When Sc5PdNi4 (space group P4/mmm) is calculated with SevenNet-0 (machine-learned potential) (remark: without LO-TO splitting), the highest-frequency Γ mode without LO–TO splitting is 214 1/cm.